Formula  Symmetry  Theory  Result
HoMoO4Br  P-1  DFT (r2SCAN)  elastic stiffness constant C$_{44}$ 14.1 GPa; elastic stiffness constant C$_{55}$ 29.0 GPa; elastic stiffness constant C$_{66}$ 16.7 GPa; elastic stiffness constant C$_{14}$ -4.7 GPa; elastic stiffness constant C$_{15}$ 7.3 GPa; elastic stiffness constant C$_{16}$ 8.0 GPa
orthorhombic Ga$_2$MnTi$_8$  Immm  DFT (r2SCAN)  elastic stiffness constant C$_{44}$ 54.7 GPa; elastic stiffness constant C$_{55}$ 71.1 GPa; elastic stiffness constant C$_{66}$ 62.8 GPa